formula & space group & case & functional & remark & result \\
\hline
ordered Zn₀.₅Hg₀.₅S₀.₂₅Se₀.₅Te₀.₂₅ & Pmm2 & - & LDA & - & B_0 62 GPa \\
Sb2Se2Te & R-3m & -2% uniaxial strain along [11-20] & r²SCAN+D3(BJ) & without LO-TO splitting & highest-frequency Γ mode without LO–TO splitting 200 cm^-1 \\
In₂Al₂NP₂As & Pm & - & TPSS & doubtful: it includes the strain energy of another functional's geometry & ΔH_mix relative to Al₄NP₂As (Pm) and In₄NP₂As (Pm) -48.94 meV per atom \\
CaNi2P2 & I4/mmm & - & AM05+U & - & average DOS within approximately ±0.4 eV of the Fermi level 0.495 states/eV per atom \\